Computed values

We ran r2SCAN + SOC on O24 P1 Si5 Y1 Zr5 (C222) and found that its r2SCAN+SOC band gap is 4.59 eV. When F8 Pb2 V1 (C2/m) is calculated with HSE06, the calculated band gap is 3.25 eV.